Computed values

When Sr2PtTe [Fm-3m] is calculated with DFT-r2SCAN, the density is 7.13 g/cm³, the energy above competing phases is 268 meV/atom and the cohesive energy is 4.08 eV/atom.

When Ag₂HgSiSe₄ [I4̄2m] is calculated with DFT-HSE06, the complexity factor of the holes in HSE06 is 4.0, the hole mass in HSE06, in the lightest direction is 0.62 mₑ, the hole mass in HSE06, in the heaviest direction is 5.51 mₑ, the least vertical distance from the holes' band to the next, near its edge, in HSE06 is 0.09 eV, the assured complexity factor of the holes in HSE06 is 0.7 and the assured density-of-states mass of the holes in HSE06 is 0.65 mₑ.